Calculated properties

crystal & space group & system & method & result \\
\hline
hexagonal Co$_2$ZnSi & P$\bar{6}$m2 & double counting: fixed, bands: pbesol, kelvin: 600 & PBEsol+DMFT at 600 K with a fixed double counting, paramagnetic & energy gap from paramagnetic DMFT 0.0 eV; effective mass enhancement from dynamical mean-field theory 1.70; DMFT Sommerfeld coefficient C$_{el}$/T per formula unit 17.8 mJ/(mol K²); long-lived local magnetic moment (DMFT) 0.30 Bohr magnetons; largest instantaneous local magnetic moment along one axis from DMFT 1.38 Bohr magnetons \\
Cr3TeSe2 & P63/mmc & - & PBEsol+DMFT at 600 K with a fixed double counting, paramagnetic & energy gap from paramagnetic DMFT 0.0 eV; largest instantaneous local magnetic moment along one axis from DMFT 4.36 Bohr magnetons; maximum persistent local moment μ$_{loc}$ (one Cartesian component, paramagnetic DMFT) 4.27 Bohr magnetons \\
orthorhombic Li$_2$MnN$_2$ & Ibam & double counting: fixed, bands: r2scan, kelvin: 600 & r2SCAN+DMFT at 600 K with a fixed double counting, paramagnetic & energy gap from paramagnetic DMFT 0.0 eV; effective mass enhancement from dynamical mean-field theory 1.32; DMFT Sommerfeld coefficient C$_{el}$/T per formula unit 5.8 mJ/(mol K²); maximum persistent local moment μ$_{loc}$ (one Cartesian component, paramagnetic DMFT) 0.26 Bohr magnetons; largest instantaneous local magnetic moment along one axis from DMFT 1.80 Bohr magnetons \\
Nb2VN3 & P63/mmc & double counting: following, bands: r2scan, kelvin: 600 & r2SCAN+DMFT at 600 K, paramagnetic & energy gap from paramagnetic DMFT 0.0 eV; largest instantaneous local magnetic moment along one axis from DMFT 1.85 Bohr magnetons \\
tetragonal Cu$_2$TaNiS$_4$ & P$\bar{4}$2m & double counting: fixed, bands: pbesol, kelvin: 600 & PBEsol+DMFT at 600 K with a fixed double counting, paramagnetic & energy gap from paramagnetic DMFT 0.7 eV; maximum persistent local moment μ$_{loc}$ (one Cartesian component, paramagnetic DMFT) 0.90 Bohr magnetons; largest instantaneous local magnetic moment along one axis from DMFT 1.08 Bohr magnetons \\
orthorhombic Rh$_5$Sn$_3$ & Pbam & - & r2SCAN+DMFT at 600 K with a fixed double counting, paramagnetic & energy gap from paramagnetic DMFT 0.0 eV; effective mass enhancement from dynamical mean-field theory 1.20; DMFT Sommerfeld coefficient C$_{el}$/T per formula unit 16.0 mJ/(mol K²); largest instantaneous local magnetic moment along one axis from DMFT 1.18 Bohr magnetons; maximum persistent local moment μ$_{loc}$ (one Cartesian component, paramagnetic DMFT) 0.10 Bohr magnetons \\
cubic Ti$_3$NbFe$_8$Sn$_4$ & Pm$\bar{3}$m & double counting: fixed, bands: r2scan, kelvin: 600 & r2SCAN+DMFT at 600 K with a fixed double counting, paramagnetic & energy gap from paramagnetic DMFT 0.0 eV; maximum persistent local moment μ$_{loc}$ (one Cartesian component, paramagnetic DMFT) 0.44 Bohr magnetons; largest instantaneous local magnetic moment along one axis from DMFT 1.73 Bohr magnetons \\
ScTaCo4Al2 & P4/mmm & double counting: fixed, bands: r2scan, kelvin: 600 & r2SCAN+DMFT at 600 K with a fixed double counting, paramagnetic & energy gap from paramagnetic DMFT 0.0 eV; maximum persistent local moment μ$_{loc}$ (one Cartesian component, paramagnetic DMFT) 0.35 Bohr magnetons; largest instantaneous local magnetic moment along one axis from DMFT 1.39 Bohr magnetons \\
rhombohedral Co$_4$Si$_7$ & R$\bar{3}$m & double counting: fixed, bands: r2scan, kelvin: 600 & r2SCAN+DMFT at 600 K with a fixed double counting, paramagnetic & energy gap from paramagnetic DMFT 0.0 eV; effective mass enhancement from dynamical mean-field theory 1.12; DMFT Sommerfeld coefficient C$_{el}$/T per formula unit 6.0 mJ/(mol K²); maximum persistent local moment μ$_{loc}$ (one Cartesian component, paramagnetic DMFT) 0.04 Bohr magnetons; largest instantaneous local magnetic moment along one axis from DMFT 1.25 Bohr magnetons \\
monoclinic LiScMn$_3$Si$_8$B$_{48}$ & Pm & double counting: fixed, kelvin: 600 & r2SCAN+DMFT at 600 K with a fixed double counting, paramagnetic & energy gap from paramagnetic DMFT 0.0 eV; maximum persistent local moment μ$_{loc}$ (one Cartesian component, paramagnetic DMFT) 3.81 Bohr magnetons; largest instantaneous local magnetic moment along one axis from DMFT 3.90 Bohr magnetons \\
VPdAs & P-62m & double counting: fixed, bands: r2scan, kelvin: 600 & r2SCAN+DMFT at 600 K with a fixed double counting, paramagnetic & energy gap from paramagnetic DMFT 0.0 eV; maximum persistent local moment μ$_{loc}$ (one Cartesian component, paramagnetic DMFT) 1.90 Bohr magnetons; largest instantaneous local magnetic moment along one axis from DMFT 2.55 Bohr magnetons \\
Co3Ni6Pd2H5 & P-3m1 & double counting: fixed, bands: r2scan, kelvin: 600 & r2SCAN+DMFT at 600 K with a fixed double counting, paramagnetic & energy gap from paramagnetic DMFT 0.0 eV; maximum persistent local moment μ$_{loc}$ (one Cartesian component, paramagnetic DMFT) 1.40 Bohr magnetons; largest instantaneous local magnetic moment along one axis from DMFT 1.82 Bohr magnetons \\
trigonal Fe$_6$Co$_2$Al & P$\bar{3}$m1 & double counting: fixed, bands: r2scan, kelvin: 600 & r2SCAN+DMFT at 600 K with a fixed double counting, paramagnetic & energy gap from paramagnetic DMFT 0.0 eV; maximum persistent local moment μ$_{loc}$ (one Cartesian component, paramagnetic DMFT) 2.28 Bohr magnetons; largest instantaneous local magnetic moment along one axis from DMFT 2.59 Bohr magnetons \\
tetragonal NiGaSe$_2$ & I$\bar{4}$2d & double counting: fixed, bands: pbesol, kelvin: 600 & PBEsol+DMFT at 600 K with a fixed double counting, paramagnetic & energy gap from paramagnetic DMFT 0.4 eV; maximum persistent local moment μ$_{loc}$ (one Cartesian component, paramagnetic DMFT) 0.89 Bohr magnetons; largest instantaneous local magnetic moment along one axis from DMFT 1.04 Bohr magnetons \\
orthorhombic La$_6$Co$_5$GeC$_5$ & Pmmm & - & PBEsol+DMFT at 600 K with a fixed double counting, paramagnetic & energy gap from paramagnetic DMFT 0.0 eV; effective mass enhancement from dynamical mean-field theory 2.37; DMFT Sommerfeld coefficient C$_{el}$/T per formula unit 105.6 mJ/(mol K²); largest instantaneous local magnetic moment along one axis from DMFT 1.58 Bohr magnetons; maximum persistent local moment μ$_{loc}$ (one Cartesian component, paramagnetic DMFT) 0.78 Bohr magnetons \\
rhombohedral Co$_3$Cu$_5$ & R$\bar{3}$m & double counting: fixed, bands: pbesol, kelvin: 600 & PBEsol+DMFT at 600 K with a fixed double counting, paramagnetic & energy gap from paramagnetic DMFT 0.0 eV; effective mass enhancement from dynamical mean-field theory 2.08; DMFT Sommerfeld coefficient C$_{el}$/T per formula unit 56.9 mJ/(mol K²); maximum persistent local moment μ$_{loc}$ (one Cartesian component, paramagnetic DMFT) 0.82 Bohr magnetons; largest instantaneous local magnetic moment along one axis from DMFT 1.62 Bohr magnetons \\